compound & case & method & remark & result \\
\hline
bare (0001)-oriented β-Si$_{3}$N$_{4}$ surface & C atom (in C2H6N; bonded to 3 H and N; one of 2 alike) of the adsorbed product of the step SiMe3(NMe2) → SiMe3* + NMe2*, at a coverage of 0.67/nm² & HSE06 ΔSCF on r²SCAN+rVV10 geometries & its lab check passed, but had no case like this; the surface is metastable, as it has a lower form; the product may have lower forms & carbon 1s ionisation energy referred to the adsorbate-free surface's vacuum level after calibration against a single measured line 290.78 eV \\
clean TiN(100) slab & C atom (bonded to 3 H and Si; one of 3 alike) of intact adsorbed SiMe3(NMe2), at a coverage of 0.86/nm² & RPBE ΔSCF on r²SCAN+rVV10 geometries & its lab check passed, but had no case like this; the hole is probably overscreened in this small cell & C 1s BE (vs. E$_{F}$, one-point calibration to experiment) 285.61 eV \\
bare Ru(0001) surface & C atom (in C9H10O3Ru; bonded to 2 H and C, and to 3 Ru of the surface) of reacted tricarbonyl(2,3-dimethylbutadiene)ruthenium (split into C8H10O2Ru (on Ru) and CO (on Ru)), at a coverage of 0.99/nm² & PBEsol ΔSCF on r²SCAN+rVV10 geometries & its lab check passed, but had no case like this; other products may be lower & C 1s BE (vs. E$_{F}$, one-point calibration to experiment) 284.77 eV \\
OH-terminated amorphous SiO$_{2}$ (4.1 OH nm⁻²) & C atom (in CH2O; bonded to 2 H and O, and to O of the surface) of reacted HCHO (inserted into a surface Si-O bond), at a coverage of 0.69/nm² & PBEsol ΔSCF on r²SCAN+rVV10 geometries & its lab check passed, but had no case like this; one small patch, and a learned potential made the glass; the surface is metastable, as it has a lower form; other products may be lower & carbon 1s ionisation energy referred to the adsorbate-free surface's vacuum level after calibration against a single measured line 294.22 eV \\